Simulation summary

rev-vdW-DF2 predicts that the band of the O-H stretch of hydrogen-bonded OH bonded to Si (the lower in wavenumber of 2 such; one mode per cell) at the reacting site before the step O-H* + SiMe3(OMe) → O-SiMe2(OMe)* + CH4 on amorphous SiO₂ surface model (OH coverage = 4.1 nm⁻²) (1.5 nm² surface cell) (remark: such values missed their lab check in r2SCAN+rVV10; one small patch, and a learned potential made the glass) has a harmonic vibrational frequency of 3372 cm⁻¹.